In5CrSr (space group P4/mmm) was studied in r²SCAN, where its L* (CIELAB colour) equals 86, its a* value equals 0.00, its b* value equals -1 and its CIELAB chroma equals 1.
AlGa3Y3Ge2 (space group P-62m) was studied in r²SCAN, where its L* (CIELAB colour) equals 80, its a* value equals 2, its b* value equals 0.00 and its CIELAB chroma equals 2.
Rh9TiHf2 (space group P4/mmm) was studied in r²SCAN, where its L* (CIELAB colour) equals 82, its a* value equals -2, its b* value equals 6 and its CIELAB chroma equals 6.
Within r2SCAN+rVV10, Bi5La (space group Cmmm) is found to have a L* (CIELAB colour) of 87, an a* value of 0.00, a b* value of 1 and a CIELAB chroma of 1.
gamma-Ni3Mo was studied in r²SCAN, where its L* (CIELAB colour) equals 85, its a* value equals 1, its b* value equals -3 and its CIELAB chroma equals 3.
Rh2Zr (space group P6_3/mmc) was studied in r²SCAN, where its L* (CIELAB colour) equals 82, its a* value equals -4, its b* value equals 2 and its CIELAB chroma equals 4.
Zn8Ga2Al (space group C2/m) was studied in r²SCAN, where its L* (CIELAB colour) equals 90, its a* value equals 1, its b* value equals -2 and its CIELAB chroma equals 2.
Within r²SCAN, NiAuSn (space group Pnma) is found to have a L* (CIELAB colour) of 78, an a* value of 4, a b* value of -1 and a CIELAB chroma of 4.
Within r2SCAN+rVV10, GeSbS (space group C2/m) is found to have a L* (CIELAB colour) of 67, an a* value of 8, a b* value of 5 and a CIELAB chroma of 10.
Al3Ga5 (space group C2/m) was studied in r²SCAN, where its L* (CIELAB colour) equals 98, its a* value equals 0.00, its b* value equals 0.00 and its CIELAB chroma equals 0.00.
Within r²SCAN, RhNiScGe3 (space group I4/mmm) is found to have a L* (CIELAB colour) of 78, an a* value of 0.00, a b* value of 2 and a CIELAB chroma of 2.
Y3CBi (space group Cmmm) was studied in r²SCAN, where its L* (CIELAB colour) equals 68, its a* value equals 2, its b* value equals -1 and its CIELAB chroma equals 3.
Ga3PtLa4 (space group Pmm2) was studied in r²SCAN, where its L* (CIELAB colour) equals 79, its a* value equals 0.00, its b* value equals 4 and its CIELAB chroma equals 4.
Mg2Rh5SnB2 (space group P4/mbm) was studied in r²SCAN, where its L* (CIELAB colour) equals 76, its a* value equals -1, its b* value equals 5 and its CIELAB chroma equals 6.
Within r²SCAN, NpCaP2 (space group R-3m) is found to have a L* (CIELAB colour) of 66, an a* value of 1, a b* value of -4 and a CIELAB chroma of 4.
Within r2SCAN+rVV10, Sn2InTe4 (space group I-42d) is found to have a L* (CIELAB colour) of 69, an a* value of 7, a b* value of -8 and a CIELAB chroma of 11.